[WC] Sc3PdCu8 [P3m1], neutral Pd-on-Sc antisite (next to 12 Cu and 4 Sc), 36-atom cell, from the pure elements (remark: doubtful: it includes the strain energy of another functional's geometry): formation energy = -0.31 eV
[SevenNet-0 (machine-learned potential)] Sc5GeS5 [No. 12], nitrogen dopant on a sulfur site (site 2 of 3), 1 in every 20 substituted: substitution energy = 0.75 eV
[GGA-PBEsol] barium thorium copper sulfide (Ba2ThCu2S5) [No. 12], (010)-oriented surface, 6.1 Å thick layer: surface energy = 0.92 J/m2
[HSE06] HfZr2Ag, (110) film, about 9 Å thick, with Nb for the outermost Zr: density of states within about 0.2 eV of the Fermi level = 0.904 states/eV per atom
[r²SCAN] In2Ge2O7 [Fd-3m], S substituting for O (2-fold site), 1 in 28: lattice constant a = 9.853 Å, mean distance from the doped site to its 2 nearest neighbours = 2.241 Å, change in volume per atom = 3.461 %
[LDA] Zn4MgSe4Te(010) [No. 44], 6.1 Å thick layer: calculated smallest direct gap = 1.600 eV
[LDA] Ca4H7F [No. 215]: onset of strong absorption (10 per μm) = 3.494 eV, reflectance at 589 nm = 12.92 %, refractive index at 589 nm = 2.118, extinction coefficient at 589 nm = 0.088, refractive index at 193 nm = 1.683, extinction coefficient at 193 nm = 1.018
[r²SCAN] strontium nickel copper arsenide (Sr2NiCuAs2) [No. 187], neutral missing copper atom, pure-element reservoirs, 24-atom supercell: formation energy = 0.69 eV